crystal	symmetry	case	functional	remark	surface formation energy [J m⁻²]
Ba4Pt2Se(0001)	R-3m	-	r²SCAN+rVV10	-	0.35
Re5W3Zr4(0001)	R-3m	-	r²SCAN	-	3.07
BaC3Sr(100)	P-1	-	r²SCAN+rVV10	-	0.74
AlMn3(111)	I4/mmm	-	r²SCAN	-	1.89
Sr3LaAl8Th4O24	R32	(10-10) surface	r²SCAN+U	-	1.29
Mg4Mo6O15(010)	Fmm2	-	r²SCAN	-	1.04
Ag23HgO32P7Pb(1-11)	P1	-	r²SCAN	may be polar	0.45
C3N3Ta5(2-1-12)	P-31m	-	r²SCAN	-	1.93